Simulation summary

- HfAl4C4 (P-3m1), (0001) surface: r2SCAN adsorption energy of intact CH4 (r²SCAN) -0.06 eV
- YHfSn (P4/nmm): r2SCAN modulus of rigidity (G) 42 GPa
- Ba7Bi2O12 (R32): the study of doping limits (r2SCAN+rVV10, against HSE06's band edges) n-type doping limit (E_CBM − E_F) 0.42 eV
- Ba2BiAlO6 (Fm-3m), (100) surface: r2SCAN+rVV10 surface formation energy 1.1 J m⁻²